Computed values

Formula; Space group; Theory; Result
Zr4TiIn5; P4/mmm; PET-OMAD-S (machine-learned potential); "VRH shear modulus G 47.46 GPa; Young's modulus (Voigt–Reuss–Hill average) 122.2 GPa; c11 150.4 GPa; c12 56.01 GPa; c13 77.73 GPa; c33 136.6 GPa"
Co2Pt3Ni2; R3m; EAM (force field); "VRH shear modulus G 61.67 GPa; Young's modulus (Voigt–Reuss–Hill average) 167.8 GPa; c11 298.1 GPa; c12 163.7 GPa; c13 144.2 GPa; c33 305.7 GPa"
HfV6Ge6; P6/mmm; DFT-PBEsol; "VRH shear modulus G 118.5 GPa; Young's modulus (Voigt–Reuss–Hill average) 288.9 GPa; c11 317.9 GPa; c12 93.22 GPa; c13 89.82 GPa; c33 362.4 GPa"
CsK3Au4; Im-3m; PET-OMAD-S+D3(BJ) (machine-learned potential); "VRH shear modulus G 10.97 GPa; Young's modulus (Voigt–Reuss–Hill average) 28.42 GPa; maximum zone-centre phonon frequency ω_max of the modelled cell 137.3 cm-1; energy of mixing ΔE_mix (reference states: CsAu and KAu, both in space group Pm-3m) 17.75 meV/atom; Poisson's ratio (Hill) 0.295; longitudinal acoustic velocity (polycrystalline average) 2.217 km/s"
ZrTiZnGa; I-4m2; PET-MAD-S 1.6 (machine-learned potential); "VRH shear modulus G 53.92 GPa; Young's modulus (Voigt–Reuss–Hill average) 138.2 GPa; c11 166.6 GPa; c12 65.53 GPa; c13 78.66 GPa; c33 170.1 GPa"
Cu2HgSnSeS3; Cm; MACE-MPA-0 (machine-learned potential); "VRH shear modulus G 19.36 GPa; Young's modulus (Voigt–Reuss–Hill average) 52.08 GPa; maximum zone-centre phonon frequency ω_max of the modelled cell 300.3 cm-1; energy of mixing ΔE_mix (reference states: Cu2HgSnSe4 and Cu2HgSnS4, both in space group I-42m) 0.551 meV/atom; Poisson's ratio (Hill) 0.345; longitudinal acoustic velocity (polycrystalline average) 3.805 km/s"
Ge3PO4F3; P1; SevenNet-l3i5 (machine-learned potential); "VRH shear modulus G 7.19 GPa; Young's modulus (Voigt–Reuss–Hill average) 17.25 GPa; Poisson's ratio (Hill) 0.199"
Co4PtNi4; I4/mmm; EAM (force field); "VRH shear modulus G 68.02 GPa; Young's modulus (Voigt–Reuss–Hill average) 181.8 GPa; c11 301.8 GPa; c12 94.90 GPa; c13 161.5 GPa; c33 229.2 GPa"
Al5P2AsSb2; R3m; DFT-PBEsol; "VRH shear modulus G 35.64 GPa; Young's modulus (Voigt–Reuss–Hill average) 90.81 GPa; c11 120.2 GPa; c12 41.77 GPa; c13 36.38 GPa"
Li3AcAs2; C2/m; DFT-PBEsol; "VRH shear modulus G 38.75 GPa; Young's modulus (Voigt–Reuss–Hill average) 92.81 GPa; Poisson's ratio (Hill) 0.198; longitudinal acoustic velocity (polycrystalline average) 4.309 km/s; aggregate shear-wave velocity VS 2.645 km/s; Debye temperature derived from elastic moduli 320.9 K"
Sr2ZrPbO6; R3; DFT-PBEsol; "VRH shear modulus G 58.46 GPa; Young's modulus (Voigt–Reuss–Hill average) 152.8 GPa; c11 249.1 GPa; c12 116.8 GPa; c13 86.12 GPa; c33 155.5 GPa"
Li2SeI6; R-3; MACE-MPA-0+D3(BJ) (machine-learned potential); "VRH shear modulus G 8.82 GPa; Young's modulus (Voigt–Reuss–Hill average) 22.50 GPa; c11 39.86 GPa; c12 12.37 GPa; c13 8.98 GPa; c33 19.58 GPa"